Relaxed structures from a DFT study of Si on Al's site next to interstitial H in Al2O3 (C2/m)

They can include metastable forms, forms that only their symmetry keeps from distorting, and reference structures, such as a clean host or a free molecule. Many lattices were held, and may come from another functional. Learned potentials proposed many of the starting structures, and made any amorphous part.

A supercell with the defect (39 Al, 1 H, 60 O and 1 Si atoms), relaxed in r2SCAN:
101
Lattice="4.5511 -7.275 5.4425 -4.5511 -7.275 -5.4425 2.7066 0 -10.9108" pbc="T T T"
Al -1.166 -7.277 -14.743
O -0.707 -7.284 -13.046
Al -1.101 -8.688 -11.892
Al -0.995 -5.833 -11.898
O 0.735 -11.633 -11.298
O 0.746 -8.743 -11.265
O 0.78 -5.823 -11.26
O 0.745 -2.905 -11.27
O -1.21 -7.286 -10.525
Al 0.609 -10.168 -9.923
Al 0.61 -7.284 -9.887
Al 0.606 -4.367 -9.896
O 2.441 -13.097 -9.586
O 2.457 -10.182 -9.6
O 2.446 -7.28 -9.574
O 2.446 -4.368 -9.579
O 2.451 -1.454 -9.608
Al 3.382 -11.64 -9.298
Al 3.388 -8.733 -9.296
Al -2.528 -7.275 -9.301
Al 3.376 -5.824 -9.286
Al 3.374 -2.906 -9.302
O 0.322 -11.609 -8.828
O 0.296 -8.738 -8.766
O 0.297 -5.821 -8.767
O 0.3 -2.906 -8.774
O 3.814 -11.648 -7.596
O 3.765 -8.741 -7.581
O -2.13 -7.275 -7.591
O 3.753 -5.814 -7.573
O 3.713 -2.871 -7.582
Al 0.636 -11.77 -7.088
Al 0.699 -8.777 -7.058
Al 0.696 -5.808 -7.059
Al 0.682 -2.83 -7.067
O 1.601 -10.27 -6.782
O 1.615 -7.288 -6.773
O 1.605 -4.318 -6.774
O 1.516 -1.258 -6.818
O 1.763 -13.175 -6.749
Al 3.445 -10.209 -6.456
Al -2.437 -8.73 -6.451
Al -2.432 -5.821 -6.452
Al 3.446 -4.343 -6.452
Al 3.452 -7.282 -6.445
O -0.622 -11.622 -5.771
O -0.607 -8.737 -5.82
O 5.296 -7.268 -5.829
O -0.604 -5.819 -5.819
O -0.606 -2.904 -5.819
O 3.333 -11.646 -5.088
O 3.312 -8.731 -5.086
O -2.59 -7.273 -5.091
O 3.304 -5.827 -5.068
O 3.289 -2.887 -5.109
Al -0.76 -10.188 -4.462
Al 5.167 -8.759 -4.491
Al -0.765 -7.283 -4.463
Al 5.151 -5.803 -4.495
Al -0.763 -4.365 -4.463
O 1.079 -13.092 -4.144
O 1.083 -10.189 -4.126
O 1.069 -7.29 -4.145
O 1.073 -4.354 -4.144
O 1.092 -1.461 -4.135
Al 2.028 -11.641 -3.854
Al 2.015 -8.734 -3.844
Al 1.977 -5.822 -3.848
Al 2.024 -2.914 -3.838
O -1.096 -11.634 -3.301
O -1.081 -8.74 -3.325
O 4.918 -7.33 -3.326
O -1.058 -5.822 -3.321
O -1.079 -2.908 -3.324
O 2.427 -11.64 -2.145
O 2.426 -8.723 -2.14
O 2.256 -5.823 -2.126
O 2.427 -2.921 -2.134
H 4.266 -5.89 -1.918
Si 5.152 -7.074 -1.667
Al -0.661 -11.638 -1.607
Al -0.688 -8.742 -1.616
Al -0.644 -5.822 -1.616
Al -0.681 -2.904 -1.616
O 0.273 -13.095 -1.325
O 0.275 -10.184 -1.329
O 0.245 -7.299 -1.305
O 0.251 -4.348 -1.302
O 0.268 -1.454 -1.336
Al 2.115 -10.186 -1.007
Al 2.076 -7.287 -0.993
Al 2.091 -4.36 -0.984
O 3.993 -7.34 -0.383
O 1.961 -11.641 0.355
O 1.966 -8.721 0.357
O 1.965 -5.842 0.375
O 1.95 -2.909 0.36
Al 3.806 -8.741 0.981
Al 3.783 -5.799 1.01
O 3.484 -7.274 2.116
Al 3.884 -7.273 3.828

A supercell with the defect (39 Al, 1 H, 60 O and 1 Si atoms), relaxed in HSE06:
101
Lattice="4.5511 -7.275 5.4425 -4.5511 -7.275 -5.4425 2.7066 0 -10.9108" pbc="T T T"
Al -1.167 -7.277 -14.742
O -0.709 -7.285 -13.046
Al -1.1 -8.688 -11.891
Al -0.997 -5.834 -11.898
O 0.734 -11.633 -11.3
O 0.747 -8.744 -11.267
O 0.778 -5.823 -11.262
O 0.745 -2.905 -11.272
O -1.209 -7.287 -10.523
Al 0.611 -10.168 -9.923
Al 0.611 -7.284 -9.886
Al 0.607 -4.367 -9.896
O 2.443 -13.097 -9.587
O 2.459 -10.183 -9.601
O 2.448 -7.28 -9.575
O 2.447 -4.368 -9.58
O 2.453 -1.454 -9.609
Al 3.38 -11.64 -9.297
Al 3.387 -8.733 -9.296
Al -2.53 -7.275 -9.301
Al 3.375 -5.824 -9.285
Al 3.372 -2.906 -9.302
O 0.327 -11.609 -8.828
O 0.301 -8.738 -8.766
O 0.301 -5.82 -8.767
O 0.305 -2.906 -8.775
O 3.81 -11.649 -7.595
O 3.76 -8.741 -7.58
O -2.134 -7.275 -7.59
O 3.748 -5.813 -7.572
O 3.708 -2.87 -7.58
Al 0.638 -11.771 -7.088
Al 0.702 -8.778 -7.058
Al 0.698 -5.807 -7.059
Al 0.683 -2.829 -7.067
O 1.6 -10.271 -6.782
O 1.614 -7.288 -6.772
O 1.604 -4.317 -6.773
O 1.513 -1.255 -6.819
O 1.76 -13.178 -6.749
Al 3.444 -10.21 -6.456
Al -2.437 -8.73 -6.451
Al -2.432 -5.821 -6.452
Al 3.445 -4.342 -6.451
Al 3.451 -7.282 -6.444
O -0.622 -11.623 -5.773
O -0.607 -8.737 -5.823
O 5.295 -7.268 -5.831
O -0.604 -5.818 -5.822
O -0.606 -2.904 -5.821
O 3.334 -11.645 -5.086
O 3.312 -8.731 -5.084
O -2.589 -7.273 -5.089
O 3.304 -5.826 -5.064
O 3.289 -2.887 -5.107
Al -0.76 -10.189 -4.462
Al 5.168 -8.759 -4.491
Al -0.764 -7.283 -4.463
Al 5.152 -5.803 -4.493
Al -0.762 -4.365 -4.463
O 1.08 -13.092 -4.144
O 1.084 -10.19 -4.127
O 1.07 -7.29 -4.145
O 1.073 -4.354 -4.144
O 1.093 -1.462 -4.136
Al 2.026 -11.641 -3.854
Al 2.013 -8.734 -3.844
Al 1.975 -5.822 -3.847
Al 2.023 -2.914 -3.837
O -1.092 -11.634 -3.301
O -1.077 -8.74 -3.326
O 4.922 -7.33 -3.325
O -1.054 -5.821 -3.322
O -1.076 -2.907 -3.325
O 2.423 -11.64 -2.144
O 2.422 -8.723 -2.139
O 2.254 -5.823 -2.124
O 2.423 -2.921 -2.133
H 4.259 -5.892 -1.924
Si 5.153 -7.075 -1.668
Al -0.659 -11.638 -1.607
Al -0.686 -8.742 -1.617
Al -0.642 -5.821 -1.617
Al -0.68 -2.904 -1.617
O 0.272 -13.095 -1.325
O 0.274 -10.184 -1.328
O 0.244 -7.298 -1.305
O 0.25 -4.347 -1.302
O 0.267 -1.453 -1.335
Al 2.114 -10.186 -1.007
Al 2.076 -7.287 -0.993
Al 2.09 -4.359 -0.984
O 3.995 -7.34 -0.387
O 1.962 -11.641 0.357
O 1.967 -8.719 0.359
O 1.966 -5.842 0.377
O 1.95 -2.909 0.363
Al 3.807 -8.74 0.98
Al 3.784 -5.798 1.01
O 3.488 -7.273 2.115
Al 3.886 -7.273 3.827

A supercell with the defect (39 Al, 1 H, 60 O and 1 Si atoms), relaxed in PBEsol:
101
Lattice="4.5511 -7.275 5.4425 -4.5511 -7.275 -5.4425 2.7066 0 -10.9108" pbc="T T T"
Al -1.161 -7.277 -14.739
O -0.686 -7.284 -13.043
Al -1.102 -8.688 -11.891
Al -0.988 -5.832 -11.895
O 0.736 -11.632 -11.289
O 0.746 -8.742 -11.257
O 0.786 -5.824 -11.251
O 0.747 -2.908 -11.262
O -1.21 -7.283 -10.532
Al 0.607 -10.167 -9.924
Al 0.611 -7.284 -9.887
Al 0.608 -4.368 -9.895
O 2.438 -13.096 -9.582
O 2.454 -10.183 -9.597
O 2.445 -7.281 -9.57
O 2.445 -4.369 -9.575
O 2.45 -1.454 -9.606
Al 3.387 -11.64 -9.295
Al 3.395 -8.734 -9.293
Al -2.524 -7.275 -9.299
Al 3.384 -5.825 -9.283
Al 3.381 -2.907 -9.3
O 0.302 -11.607 -8.828
O 0.279 -8.737 -8.767
O 0.28 -5.821 -8.769
O 0.285 -2.906 -8.775
O 3.835 -11.647 -7.593
O 3.785 -8.741 -7.577
O -2.113 -7.275 -7.589
O 3.772 -5.814 -7.569
O 3.729 -2.871 -7.578
Al 0.637 -11.767 -7.087
Al 0.697 -8.777 -7.059
Al 0.693 -5.807 -7.061
Al 0.681 -2.828 -7.067
O 1.768 -13.172 -6.752
O 1.606 -10.27 -6.784
O 1.619 -7.288 -6.775
O 1.609 -4.317 -6.775
O 1.522 -1.254 -6.819
Al 3.448 -10.209 -6.454
Al -2.436 -8.73 -6.451
Al -2.431 -5.821 -6.452
Al 3.448 -4.344 -6.45
Al 3.454 -7.281 -6.444
O -0.62 -11.622 -5.767
O -0.606 -8.736 -5.814
O 5.297 -7.269 -5.82
O -0.602 -5.819 -5.812
O -0.604 -2.905 -5.812
O 3.334 -11.647 -5.095
O 3.311 -8.732 -5.093
O -2.592 -7.272 -5.099
O 3.302 -5.826 -5.075
O 3.287 -2.885 -5.116
Al -0.763 -10.188 -4.462
Al 5.167 -8.76 -4.492
Al -0.768 -7.283 -4.465
Al 5.149 -5.803 -4.491
Al -0.766 -4.365 -4.465
O 1.075 -13.093 -4.142
O 1.078 -10.191 -4.124
O 1.064 -7.293 -4.145
O 1.068 -4.351 -4.143
O 1.089 -1.462 -4.133
Al 2.033 -11.642 -3.853
Al 1.976 -5.822 -3.851
Al 2.018 -8.736 -3.843
Al 2.029 -2.914 -3.835
O -1.118 -11.635 -3.304
O -1.102 -8.74 -3.329
O 4.905 -7.332 -3.329
O -1.075 -5.822 -3.325
O -1.1 -2.909 -3.327
O 2.445 -11.641 -2.143
O 2.446 -8.723 -2.138
O 2.261 -5.823 -2.127
O 2.446 -2.921 -2.131
H 4.238 -5.886 -1.923
Si 5.15 -7.072 -1.667
Al -0.666 -11.639 -1.61
Al -0.696 -8.742 -1.619
Al -0.644 -5.822 -1.619
Al -0.688 -2.904 -1.619
O 0.275 -13.095 -1.328
O 0.277 -10.183 -1.333
O 0.248 -7.302 -1.306
O 0.255 -4.345 -1.303
O 0.271 -1.454 -1.34
Al 2.116 -10.186 -1.007
Al 2.079 -7.288 -0.994
Al 2.093 -4.359 -0.985
O 3.994 -7.34 -0.374
O 1.959 -11.641 0.346
O 1.966 -8.722 0.349
O 1.964 -5.842 0.365
O 1.949 -2.908 0.352
Al 3.804 -8.743 0.982
Al 3.781 -5.801 1.006
O 3.463 -7.275 2.113
Al 3.878 -7.273 3.826

A supercell with the defect (39 Al, 1 H, 60 O and 1 Si atoms), relaxed in RPBE:
101
Lattice="4.5511 -7.275 5.4425 -4.5511 -7.275 -5.4425 2.7066 0 -10.9108" pbc="T T T"
Al -1.162 -7.276 -14.739
O -0.67 -7.285 -13.048
Al -1.098 -8.688 -11.895
Al -0.982 -5.832 -11.9
O 0.741 -11.632 -11.287
O 0.752 -8.742 -11.255
O 0.751 -2.907 -11.26
O 0.791 -5.823 -11.249
O -1.214 -7.283 -10.532
Al 0.602 -10.167 -9.919
Al 0.606 -7.285 -9.881
Al 0.603 -4.368 -9.889
O 2.434 -13.096 -9.576
O 2.45 -10.183 -9.591
O 2.443 -7.281 -9.565
O 2.443 -4.369 -9.571
O 2.447 -1.454 -9.6
Al 3.387 -11.64 -9.295
Al 3.395 -8.734 -9.294
Al -2.524 -7.275 -9.299
Al 3.384 -5.825 -9.284
Al 3.381 -2.907 -9.301
O 0.284 -11.606 -8.823
O 0.263 -8.737 -8.762
O 0.265 -5.821 -8.763
O 0.269 -2.906 -8.77
O 3.851 -11.647 -7.598
O 3.801 -8.741 -7.583
O -2.098 -7.275 -7.594
O 3.788 -5.814 -7.575
O 3.747 -2.871 -7.583
Al 0.636 -11.768 -7.087
Al 0.697 -8.778 -7.058
Al 0.693 -5.807 -7.06
Al 0.681 -2.827 -7.066
O 1.773 -13.171 -6.757
O 1.609 -10.27 -6.788
O 1.622 -7.288 -6.78
O 1.612 -4.317 -6.781
O 1.526 -1.255 -6.822
Al 3.452 -10.208 -6.459
Al -2.432 -8.731 -6.456
Al -2.427 -5.821 -6.457
Al 3.453 -4.343 -6.456
Al 3.459 -7.282 -6.449
O -0.616 -11.621 -5.765
O -0.601 -8.736 -5.813
O 5.301 -7.269 -5.819
O -0.597 -5.819 -5.811
O -0.599 -2.906 -5.811
O 3.329 -11.647 -5.096
O 3.306 -8.732 -5.095
O -2.598 -7.272 -5.101
O 3.298 -5.826 -5.076
O 3.282 -2.885 -5.119
Al -0.767 -10.188 -4.458
Al 5.163 -8.761 -4.488
Al -0.773 -7.284 -4.46
Al 5.144 -5.802 -4.487
Al -0.77 -4.365 -4.461
O 1.072 -13.093 -4.138
O 1.075 -10.191 -4.119
O 1.061 -7.293 -4.141
O 1.065 -4.351 -4.139
O 1.085 -1.461 -4.127
Al 2.032 -11.642 -3.854
Al 1.976 -5.822 -3.853
Al 2.018 -8.736 -3.844
Al 2.03 -2.914 -3.835
O -1.134 -11.634 -3.299
O -1.117 -8.741 -3.324
O 4.887 -7.332 -3.324
O -1.09 -5.822 -3.32
O -1.116 -2.909 -3.323
O 2.46 -11.641 -2.148
O 2.46 -8.723 -2.144
O 2.275 -5.823 -2.133
O 2.462 -2.921 -2.136
H 4.255 -5.887 -1.912
Si 5.15 -7.071 -1.666
Al -0.666 -11.639 -1.61
Al -0.696 -8.742 -1.619
Al -0.645 -5.822 -1.619
Al -0.688 -2.904 -1.619
O 0.277 -13.095 -1.334
O 0.279 -10.183 -1.338
O 0.25 -7.302 -1.312
O 0.256 -4.345 -1.309
O 0.273 -1.454 -1.345
Al 2.121 -10.186 -1.013
Al 2.083 -7.288 -1
Al 2.097 -4.359 -0.99
O 3.998 -7.34 -0.373
O 1.954 -11.642 0.344
O 1.961 -8.723 0.347
O 1.944 -2.908 0.349
O 1.959 -5.842 0.363
Al 3.799 -8.743 0.987
Al 3.776 -5.801 1.011
O 3.447 -7.275 2.118
Al 3.878 -7.273 3.826
